First-principles data

formula & system & theory & remark & energy required to break the bond at T = 0 K [eV] \\
\hline
gas-phase dissociation ZnEt(vinyl) → Zn(vinyl) + C2H5 & - & CCSD(T)//ωB97X-D3(BJ) & not checked against measurements & 3.03 \\
the gas-phase dissociation AsClBr2 → AsClBr + Br & - & CCSD(T)//ωB97X-D3(BJ) & not checked against measurements & 2.50 \\
gas-phase dissociation Al(NMe2) → Al + NMe2 & - & r2SCAN-D4//ωB97X-D3(BJ) & not checked against measurements & 3.53 \\
unimolecular decomposition of ScCl$_3$(OH$_2$)(g) to ScCl$_2$(OH$_2$)(g) and Cl(g) & - & B2GP-PLYP-D3(BJ)//ωB97X-D3(BJ) & not checked against measurements & 5.28 \\
the gas-phase dissociation MoH2F2 → MoH2F + F & - & ωB97M-V//ωB97X-D3(BJ) & not checked against measurements; a ground state's spin is unsure & 5.37 \\
gas-phase dissociation AsMe3 → AsMe2 + CH3 & - & r2SCAN-D4//ωB97X-D3(BJ) & not checked against measurements & 2.51 \\
SiF2I2 → SiFI2 + F (gas phase) & - & CCSD(T)//ωB97X-D3(BJ) & not checked against measurements & 6.49 \\
the gas-phase dissociation GeCl2(CO) → GeCl2 + CO & - & ωB97M-V//ωB97X-D3(BJ) & not checked against measurements & 0.12 \\
gas-phase dissociation AcOtBu → tBu + OAc & parent molecule: tert-butyl acetate & B2GP-PLYP-D3(BJ)//ωB97X-D3(BJ) & not checked against measurements & 3.65 \\
unimolecular decomposition of CoOF$_2$(g) to CoOF(g) and F(g) & - & ωB97M-V//ωB97X-D3(BJ) & not checked against measurements & 2.54 \\
gas-phase dissociation AlH(NMe3) → AlH + NMe3 & - & CCSD(T)//ωB97X-D3(BJ) & not checked against measurements & 0.76 \\
unimolecular decomposition of CH$_2$SiH$_3$(g) to SiH$_2$CH$_2$(g) and H(g) & parent molecule: silylmethyl radical & CCSD(T)//ωB97X-D3(BJ) & not checked against measurements & 2.34 \\